Simulation summary

Calculations on the (001) surface of Y5NiSe4 (space group I4/m) (11.4 Å film) with DFT (PBEsol) (remark: doubtful: the average over energy may be far from the value at the Fermi level itself, and can even change the other way) yield a density of states within about 0.2 eV of the Fermi level of 0.654 states/eV per atom.

With r²SCAN+rVV10, we obtain for a Bi_Ti center in TiSe₂O₆ (space group R3) (1 in every 4 substituted) a net spin moment of the cell of 1 μB and a largest spin moment on one atom of 0.098 μB.